Formula & Space group & System & Functional & Remark & Result \\
\hline
Co2ZnGe(110) surface & #123 & film thickness 10.0 Å & DFT-PBEsol & - & density of states N(E) averaged over approximately EF ± 0.2 eV 0.744 states/eV per atom \\
Hf5RuRh4 & - & (110) surface slab, ca. 9 Å thick, outermost rhodium exchanged for cobalt & SOGGA & - & density of states N(E) averaged over approximately EF ± 0.2 eV 0.635 states/eV per atom \\
C54 TiGe2(110) surface & - & film thickness 4.3 Å & DFT-HSE06 & doubtful & workfunction 3.95 eV \\
Bi3InO6 & #148 & As_O (4-fold site), site fraction 1/24 & evGW0@r²SCAN & doubtful & calculated largest energy gap near the Fermi level 1.362 eV \\
VPd2(100) surface & #71 & film thickness 9.4 Å & DFT-HSE06 & doubtful: it includes the strain energy of another functional's geometry & surface formation energy 1.96 J m⁻² \\
orthorhombic MnCoGe(001) surface & - & film thickness 10.5 Å & DFT-PBEsol & - & density of states N(E) averaged over approximately EF ± 0.2 eV 0.678 states/eV per atom; spin polarisation of the electronic states near the Fermi level -24.52 %; maximum site-projected spin moment 3.187 μB \\
orthorhombic BaTiO3 & - & Ce_Ba, site fraction 1/6 & DFT-PBEsol & - & substitutional energy -0.34 eV \\
Co2NiCu2 & I4mm & - & DFT-PBEsol & - & bulk modulus 204 GPa \\